DFT results

Al2PAs (space group #160); GW (G₀W₀@PBE); calculated smallest direct gap: 2.963 eV